First-principles data

[r2SCAN + one-dimensional multiphonon theory with HSE06 coupling] wurtzite GaN (P63mc), Cd on Ga's site next to a vacancy of Ga, net spin 2 μB at charge -2 and 1 μB at charge -3 (remark: the pair isn't bound at some charges; from an extrapolated curve; other routes probably dominate; such values missed their lab check badly, and real capture can be far faster): direct multiphonon hole capture cross-section at 300 K, charge state -3 = 1.3e-22 cm²